TASK run on interstitial hydrogen near the interface between SiO₂ and Si(111), 5.3 Å into the amorphous SiO2 from interface 2, bonded to 1 O at charge +1, bonded to 1 Si at charge -1 (remark: one site in one model; shallow levels aren't counted) finished: stable charge state q for E_F = E_V (Si) = 1 e, defect charge state with the Fermi level at the Si conduction band edge = -1 e
HISS run on interstitial H near the interface of Hf0.5Zr0.5O2/SiO2 on Si(001), 6.5 Å into the Si from interface 1, the upper (001) face of Si against SiO2, bonded to 2 Si at charge +1, bonded to 1 Si at charge -1 (remark: one site in one model; shallow levels aren't counted; its depth differs with its charge) finished: stable charge state q for E_F = E_V (Si) = 1 e, defect charge state with the Fermi level at the Si conduction band edge = -1 e
HISS run on N DB with two Si back bonds near the Si₃N₄/(001) Si interface, 0.1 Å into the amorphous Si3N4 from interface 2 (remark: one site in one model; shallow levels aren't counted) finished: stable charge state q for E_F = E_V (Si) = 0.00 e, defect charge state with the Fermi level at the Si conduction band edge = -1 e
TASK run on Si_2O≡Si• defect near the interface of the La-doped HfO₂/SiO₂/Si(001) stack, 0.5 Å into the Si from interface 1, the upper (001) face of Si against SiO2 (remark: one site in one model; shallow levels aren't counted) finished: stable charge state q for E_F = E_V (Si) = 0.00 e, defect charge state with the Fermi level at the Si conduction band edge = -1 e
DFT-r2SCAN run on interstitial H near the interface of Si4O5N2 on Si(001), 2.4 Å into the Si from interface 1, bonded to 2 Si at charge +1, bonded to 1 Si at charge -1 (remark: one site in one model; shallow levels aren't counted; its depth differs with its charge) finished: stable charge state q for E_F = E_V (Si) = 1 e, defect charge state with the Fermi level at the Si conduction band edge = -1 e